r2SCAN predicts that Ni6Pd3Pt in Pm has a mean distance from Pt to its 12 nearest neighbours of 2.699 Å and a mean distance from Pd to its 12 nearest neighbours of 2.647 Å.
r2SCAN predicts that the (010) surface of B4HfNb2 in Immm (8.3 Å film) has a density of states within about 0.2 eV of the Fermi level of 0.522 states/eV per atom.
r2SCAN predicts that a Zn dopant on an Au site (12-fold site) in Au6CaGe2 in P4/mmm (1 in 24) has a substitution energy of -0.4 eV.
r2SCAN predicts that BaCaInZn in F-43m has a volume of 32 Å³ per atom.
PBEsol+D3 gives an In dopant on a Hg site in HgNa2Se4Sn in I-4 (1 in 4) (remark: doubtful: it includes the strain energy of another functional's geometry) a substitution energy of 0.0 eV.
vdW-DF-cx predicts that a neutral Cu interstitial defect in HgSeTe2Zn2 in P3m1 (36-atom cell) has a calculated gap between filled and empty levels of 0.000 eV.
PBEsol predicts that HfN2Zn in R-3m (remark: doubtful) has a mean electron effective mass of 0.48 electron masses.
DD-PBE0 gives a neutral Al vacancy (site 1 of 2) in Sc2Al3N5 in Imm2 (50-atom cell) (remark: doubtful) a calculated widest gap near the Fermi level of 1.704 eV.
HSE06 predicts that GaIn5P5Sb in Pmm2 has a calculated widest gap near the Fermi level of 0.785 eV and a calculated gap between filled and empty levels of 0.785 eV.
HSE06 gives the (010) surface of IrNi5 in Cm (3.8 Å film) a density of states within about 0.2 eV of the Fermi level of 0.170 states/eV per atom, a spin polarisation near the Fermi level of -8.11 % and a largest spin moment on one atom of 1.244 μB.
r2SCAN gives the (11-20) surface of N4Ti2VZr in R-3m (4.5 Å film) a surface energy of 2.8 J/m².
PBEsol predicts that the (110) surface of NbNi in P4/mmm (7.6 Å film) has a work function of 4.2 eV.
PBEsol gives Ir4Si5 in P21/m a density of states within about 0.4 eV of the Fermi level of 0.203 states/eV per atom.
WC gives AsBe4N6Sb in Cm a mean electron effective mass of 0.40 electron masses.
WC predicts that the (11-20) surface of AsAuSr in P-6m2 (8.9 Å film) (remark: doubtful: it includes the strain energy of another functional's geometry) has a surface energy of 1.0 J/m².
As measured, SSeZr (P-3m1) has a band gap of 1.46 eV (single crystal, n-type, approximate). HSE06 gives SSeZr in Pnma a calculated widest gap near the Fermi level of 1.529 eV and a calculated gap between filled and empty levels of 1.529 eV.
HSE06 gives Al3GaMg2O8 in R-3m a formation energy of -2.9 eV per atom.
PET-OMat-S+D3(BJ) (machine-learned potential) predicts that an In dopant on a Bi site (next to 2 S and 4 Te) in Bi2SSb4Te8 in P1 (1 in 4) has a substitution energy of -0.1 eV.
HLE17 predicts that the (0001) surface of Co2Si3 in P-3m1 (13.9 Å film) has a net magnetic moment of 0.1 μB per atom.
optB88-vdW gives AlAs2Ga3PSb in P1 a hole mass (harmonic mean over directions) of 0.082 m_e and an energy of mixing from Ga4PAs2Sb and Al4PAs2Sb in the I-4 structure of 3.144 meV/atom.
PBEsol gives neutral Pt on the Nb site in NbPt6Sn in P4/mmm (32-atom cell) a density of states within about 0.4 eV of the Fermi level of 0.552 states/eV per atom.
PBEsol+DMFT predicts that the (110) surface of Al5FeRu4 in P4/mmm (6.3 Å film) has a calculated band gap of 0.0 eV.
HSE06 predicts that an Al dopant on a Ga site (site 1 of 3) in As2Ga3In3Sb4 in Pmm2 (1 in 6) has a substitution energy of -0.1 eV.
r2SCAN gives the (010) surface of SrS3 in Aea2 (8.1 Å film) a surface energy of 0.3 J/m².
r2SCAN gives a Zn dopant on a Pt site (site 4 of 4) in CuPt9Sn2 in P4/mmm (1 in 18) a density of states within about 0.4 eV of the Fermi level of 0.574 states/eV per atom.
HSE06 predicts that the (010) surface of CaMg3Zn in P21/m (8.5 Å film) (remark: doubtful: it includes the strain energy of another functional's geometry) has a surface energy of 0.7 J/m².
HLE16 predicts that Cl substituting for S in a sheet of SrS2O6 (25% Cl) (remark: doubtful) has an electron affinity of 7.1 eV.
r2SCAN gives Bi3Ca2 in C2/m a lattice constant a of 9.148 Å, a lattice constant b of 9.169 Å, a lattice constant c of 4.364 Å, a density of 7.252 g/cm³, a mean distance to the nearest neighbour of 3.280 Å and a β of the conventional cell of 117.8 °.
LDA predicts that ClSi15 in Cm (far pair) (remark: doubtful: it includes the strain energy of another functional's geometry) has an interaction energy of the pair (negative for attraction) of -1.758 eV.
r2SCAN predicts that the (11-20) surface of AlInPSb in P3m1 (4.2 Å film) has a surface energy of 0.4 J/m².
r2SCAN predicts that neutral Ir on the Y site in Ge6Ir7Y4 in Im-3m (34-atom cell) has a mean outward shift of the defect site's first shell of neighbours of -0.087 Å and a largest shift of a host atom of 0.143 Å.
BEEF-vdW predicts that a neutral vacancy on the B sublattice in BCU in Cmcm (24-atom cell, from the pure elements) (remark: doubtful: it includes the strain energy of another functional's geometry) has a formation energy of 3.0 eV.